First-principles data

Compound	Symmetry	Method	Result
Ti12CuAl3	P4/mmm	DFT-r2SCAN	atomic volume 16.4 Å³ per atom
Ba3GdRe2O9	P63/mmc	DFT-r2SCAN	magnetic moment 0.00 μB per atom